Simulation summary

Pt4Pd3(100) slab (space group Immm), thickness t = 5.5 Å; EAM (force field); specific surface energy: 2.21 J m-2
La2Rh2Pd(100) slab (space group P4/mbm), thickness t = 11.0 Å; HISS (remark: doubtful: it includes the strain energy of another functional's geometry); specific surface energy: 1.01 J m-2
alpha-HoSF(100) slab, thickness t = 3.7 Å; GGA-PBEsol; specific surface energy: 0.53 J m-2
CaNiSiGe2(100) slab (space group I4mm), thickness t = 4.2 Å; TM (remark: doubtful: it includes the strain energy of another functional's geometry); specific surface energy: 1.14 J m-2
SrLaCoH6(110) slab (space group F-43m), thickness t = 10.3 Å; LDA (remark: doubtful: it includes the strain energy of another functional's geometry); specific surface energy: 0.97 J m-2
BeCdHgS3 (space group P3m1), (11-20) surface, 3.9 Å film; LDA (remark: doubtful: it includes the strain energy of another functional's geometry); specific surface energy: 0.27 J m-2
ScIn2GaN4 (space group Cm), (010) surface, 6.4 Å film; r²SCAN; specific surface energy: 1.85 J m-2
LaY4Al2(10-11) slab (space group R-3m), thickness t = 13.5 Å; HSE12s (remark: doubtful: it includes the strain energy of another functional's geometry); specific surface energy: 1.01 J m-2
CaTi2Ir2(100) slab (space group I4/mmm), thickness t = 4.2 Å; HSE06 (remark: doubtful: it includes the strain energy of another functional's geometry); specific surface energy: 1.63 J m-2
Ba2Cu3BiO6(101) slab (space group P4/mmm), thickness t = 3.7 Å; GGA-PBEsol; specific surface energy: 0.81 J m-2
MgAgBi(110) slab (space group F-43m), thickness t = 11.7 Å; HSE06 (remark: doubtful: it includes the strain energy of another functional's geometry); specific surface energy: 0.52 J m-2
Zr2RuZn(110) slab (space group P4/mmm), thickness t = 6.9 Å; HSE06 (remark: doubtful: it includes the strain energy of another functional's geometry); specific surface energy: 1.87 J m-2
Ti2FeAl3(10-10) slab (space group P63/mmc), thickness t = 8.7 Å; MACE-MPA-0 (machine-learned potential); specific surface energy: 1.59 J m-2
CsMoO3(110) slab (space group P21/m), thickness t = 8.0 Å; BLYP; specific surface energy: 0.26 J m-2
BaScCuSe3 (space group P21/m), (010) surface, 8.0 Å film; r²SCAN; specific surface energy: 0.56 J m-2
Ta5Mo4(110) slab (space group I4/mmm), thickness t = 13.6 Å; r2SCAN+SOC (remark: doubtful: it includes the strain energy of another functional's geometry); specific surface energy: 2.80 J m-2
MgVN2(10-10) slab (space group R-3m), thickness t = 6.7 Å; r2SCAN+D3(BJ)-ATM (remark: doubtful: it includes the strain energy of another functional's geometry); specific surface energy: 2.77 J m-2
Al4PAs2Sb(100) slab (space group I-42m), thickness t = 5.7 Å; MACE-MPA-0 (machine-learned potential); specific surface energy: 0.41 J m-2
Ru(0001) slab (space group R-3m), thickness t = 4.3 Å; HISS (remark: doubtful: it includes the strain energy of another functional's geometry); specific surface energy: 2.91 J m-2
SrPdF6(11-20) slab (space group R-3m), thickness t = 7.3 Å; optB88-vdW (remark: doubtful: it includes the strain energy of another functional's geometry); specific surface energy: 0.37 J m-2
Ca2RuSi2(001) slab (space group C2/m), thickness t = 8.8 Å; GGA-PBEsol; specific surface energy: 1.01 J m-2
Sc2ZrAl6(10-10) slab (space group P6/mmm), thickness t = 6.6 Å; r2SCAN+rVV10; specific surface energy: 1.54 J m-2
UOS(100) slab (space group P4/nmm), thickness t = 5.6 Å; MACE-MPA-0 (machine-learned potential); specific surface energy: 0.98 J m-2
ScZr3Ru4(10-10) slab (space group R-3m), thickness t = 3.9 Å; MACE-MPA-0 (machine-learned potential); specific surface energy: 2.16 J m-2
RuRh2Co(11-20) slab (space group R-3m), thickness t = 5.3 Å; MACE-MPA-0 (machine-learned potential); specific surface energy: 2.39 J m-2
EuZn2Sn2(100) slab (space group P4/nmm), thickness t = 4.5 Å; HSE06 (remark: doubtful: it includes the strain energy of another functional's geometry); specific surface energy: 0.65 J m-2
L12 Pt3In (space group Pm-3m), (311) surface, 3.6 Å film; HSE06 (remark: doubtful: it includes the strain energy of another functional's geometry); specific surface energy: 1.61 J m-2
Rh2Sb(100) slab (space group Pnma), thickness t = 8.5 Å; r2SCAN+D3(BJ)-ATM; specific surface energy: 1.54 J m-2
Y2Ni2Se (space group R-3m), (11-20) surface, 7.8 Å film; HISS (remark: doubtful: it includes the strain energy of another functional's geometry); specific surface energy: 1.13 J m-2
In3Se(11-20) slab (space group R-3m), thickness t = 5.9 Å; rev-vdW-DF2 (remark: doubtful: it includes the strain energy of another functional's geometry); specific surface energy: 0.41 J m-2
Ra2TeF2(100) slab (space group I4/mmm), thickness t = 4.4 Å; GGA-PBEsol; specific surface energy: 0.43 J m-2
HfMo2N3(10-10) slab (space group P6322), thickness t = 8.7 Å; WC (remark: doubtful: it includes the strain energy of another functional's geometry); specific surface energy: 2.70 J m-2